{"formula": "InGaZnO₄ in a low-density amorphous state at 5.53 g/cm³", "case": "O atom (bonded to 2 In and 1 Ga; 3.34 Å from the defect) at interstitial H (charge -1; as a hydroxyl; nearest metals Zn at 2.3 Å, In at 2.6 Å, Zn at 2.9 Å, In at 2.9 Å and Ga at 2.9 Å)", "xc": "HSE06 on r2SCAN geometries", "remark": "such values missed their lab check; a learned potential made the glass; metals trap two of the electrons, and in HSE06 such forms are almost never as stable as charge +1", "oxygen-17 quadrupolar coupling C_Q [MHz]": 5.21}